Cu3VS3 (space group Cmm2) was studied in r2SCAN+rVV10, where its net magnetic moment μ equals 0.01 Bohr magnetons per atom. Within r2SCAN+rVV10, Sc2SnO5 (space group P21/c) is found to have a net magnetic moment μ of 0.00 Bohr magnetons per atom. orthorhombic Th2Mn2In (space group Cmmm, no. 65) was studied in r²SCAN, where its net magnetic moment μ equals 1.28 Bohr magnetons per atom. tetragonal BaCa4Te5 (space group I4/mmm, no. 139) was studied in r2SCAN+rVV10, where its net magnetic moment μ equals 0.00 Bohr magnetons per atom. Within r²SCAN, K2BaBi3MnFe5O15 (space group Pmmn) is found to have a net magnetic moment μ of 0.00 Bohr magnetons per atom. Within r²SCAN, K2Ba3Ta2Re2O13 (space group Cmcm) is found to have a net magnetic moment μ of 0.00 Bohr magnetons per atom. Within r2SCAN+U, V4SiCO8 (space group P-1) is found to have a net magnetic moment μ of 0.14 Bohr magnetons per atom. ZrNi2 (space group Fd-3m) was studied in r²SCAN, where its net magnetic moment μ equals 0.00 Bohr magnetons per atom. Mg4TaN4 (space group C2) was studied in r²SCAN, where its net magnetic moment μ equals 0.00 Bohr magnetons per atom. Within r²SCAN, Pd3B (space group Pnma) is found to have a net magnetic moment μ of 0.00 Bohr magnetons per atom. orthorhombic V2O2(AsO4) (space group P2_12_12_1, no. 19) was studied in r2SCAN+U (remark: the magnetic order is undecided), where its net magnetic moment μ equals 0.33 Bohr magnetons per atom. Within r2SCAN+rVV10, monoclinic Fr3RbPt2BiSb3 (space group Pm, no. 6) is found to have a net magnetic moment μ of 0.00 Bohr magnetons per atom. monoclinic MgNiZrO4 (space group P2/c, no. 13) was studied in r2SCAN+U, where its net magnetic moment μ equals 0.00 Bohr magnetons per atom. Within r²SCAN, orthorhombic BiCr2O5 (space group P2_12_12_1, no. 19) (remark: the magnetic order is undecided) is found to have a net magnetic moment μ of 0.00 Bohr magnetons per atom. Mg2CdBi2 (space group P-4m2) was studied in r²SCAN, where its net magnetic moment μ equals 0.00 Bohr magnetons per atom. 6H-perovskite Ba3CuRu2O9 (space group Cmcm, no. 63) was studied in r²SCAN, where its net magnetic moment μ equals 0.00 Bohr magnetons per atom.